Computed values

formula & symmetry & system & functional & remark & volume [Å³ per atom] \\
\hline
X2-Sc2SiO5 & C2/c & +1.5% biaxial strain in the (001) plane & r2SCAN & - & 11.9 \\
Kr & R-3m, #166 & at p = 8 GPa & rVV10 & - & 28.4 \\
NbHfF6 & Fm-3m, #225 & - & PBEsol & doubtful: a missing or small moment may come from starting with too little spin, or none & 17.4 \\
Mg4SSe2Te & Fmm2, #42 & - & LDA & - & 26.5 \\
Ir2MgCa5O12 & P1, #1 & - & SevenNet-l3i5 (machine-learned potential) & - & 13.7 \\
Ti4BC & Imma, #74 & - & SevenNet-l3i5 (machine-learned potential) & - & 14.2 \\
AgSbF4 & Pmn2_1, #31 & - & PET-MAD-S 1.6 (machine-learned potential) & doubtful: it relaxed to a cell whose proportions differ from the given one's by over 8% & 13.9 \\
BiSeBr & P2_1/m, #11 & - & HSE06+D3 & - & 32.7 \\
ordered Si0.5Ge0.5S2 & C2, #5 & - & MACE-MPA-0 (machine-learned potential) & - & 24.3 \\
VNb3O6 & P6_322, #182 & - & r2SCAN & - & 11.6 \\
Ni3PdZr2HfAs4 & Pm, #6 & - & r2SCAN & - & 16.5 \\
Sr2LuInTe4 & P2/m & at 1 GPa & r2SCAN & - & 34.1 \\